Compound & Space group & Case & Functional & Remark & Result \\
\hline
wurtzite GaN co-doped with Mg (8.33% of cation sites) and Nb (4.17% of cation sites) & - & zero stress, single Ga$_{42}$Mg$_4$Nb$_2$N$_{48}$ SQS, monodomain state & HSE06 & not checked against measurements & piezoelectric coefficient e$_{33}$ 0.90 C/m2; piezoelectric coefficient e$_{31}$ -0.40 C/m2; piezoelectric coefficient e$_{15}$ -0.27 C/m2; effective e$_{31}$ of a clamped film -0.66 C/m2 \\
IrAl & Pm-3m & - & PBEsol + non-self-consistent spin-orbit coupling on rescaled r²SCAN geometries & not checked against measurements & bulk Sharvin conductance per unit area in the [010] direction at 300 K 0.326 ×10¹⁵ S/m² \\
gaseous YF2 & - & name: yttrium difluoride & ωB97M-V//ωB97X-D3(BJ) & - & Y(5s) character of the attached electron's orbital at the anion's equilibrium geometry 74 %; Y(4d) character of the attached electron's orbital at the anion's equilibrium geometry 9 %; added-electron orbital character not attributable to occupied free-atom shells (geometry-optimized anion) 16 %; root-mean-square (RMS) radius of the orbital occupied by the extra electron in the geometry-optimized anion 2.6 angstrom \\
a-SiO$_2$ with a surface OH coverage of 4.1 per nm² & - & reaction Ru(tmm)(CO)3 → Ru(tmm)(CO)2* + CO (Ru(tmm)(CO)3 = tricarbonyl(trimethylenemethane)ruthenium) at a full inhibitor layer of 2,2,6,6-tetramethyl-3,5-heptanedione (enol) (bound by Hthd + OH* → C11H19O2* + H2O; 1.4 per nm²), lateral cell area: 1.45 nm² & rev-vdW-DF2//r²SCAN+rVV10 & not checked against measurements; one patch of a glass that a learned potential made; the reference layer relaxed to a lower form; the slab has a lower form & reaction energy to the adsorbed products, relative to the separated reactants 1.47 eV \\
Si (Fd-3m) with Al on 0.463% of the Si sites (2.3×10²⁰ cm⁻³) & - & periodic array of neutral dopants, at the undoped r2SCAN lattice & r2SCAN & - & average linear lattice strain if the cell were allowed to relax 0.041 %; lattice strain Δa/a$_0$ normalised by the number of dopant atoms per unit volume 1.77 Å^3 \\
the 180° domain wall on (110) in polar orthorhombic (Pca21) Zr0.75Hf0.25O2 & - & with the tetragonal pattern kept and the polar layers in register, cations ordered with one Hf in each 12-atom cell & r²SCAN+rVV10 & not checked against measurements & calculated band gap (of a single domain, on the supercell's k-mesh) 4.5 eV; calculated band gap (with the walls, on the supercell's k-mesh) 4.4 eV; VBM shift relative to a single domain 0.08 eV; E$_c$ − E$_c$(single domain) -0.01 eV \\
SiCl$_2$* -> SiCl* + Cl* on IrSi(011) with Si termination, in the b < a < c setting & - & - & harmonic transition-state theory on optB88-vdW//rev-vdW-DF2 & the same calculation in rev-vdW-DF2 missed its lab check on barriers & log10(k$_f$/s⁻¹) at 200 °C 8.9; log10(k$_f$/s⁻¹) at 300 °C 9.6; log10(k$_f$/s⁻¹) at 400 °C 10.1; log10 of the reverse rate coefficient in s⁻¹ per surface site at 300 °C, for unit coverages of the reacting species 9.4; log10 of the probability of reaction per surface impingement from the gas at 300 °C 0.0 \\
hydroxylated monoclinic ZrO$_2$ ($\bar{1}$11) surface with a bridging OH density of 4.5 nm⁻² & - & reaction Ru(chd)(CO)3 → RuC9H8O3* (in which its C bonds to the surface's O; Ru(chd)(CO)3 = tricarbonyl(1,3-cyclohexadiene)ruthenium), cell footprint 1.33 nm², gas pressure set to 10 Pa & transition-state theory on ωB97M-V//r²SCAN+rVV10 & r2SCAN+rVV10 missed its lab check on sticking probabilities; with estimated vibrations & log10 of the first-order rate constant for reaction of the adsorbed species, in s⁻¹, at 250 °C 1.5 \\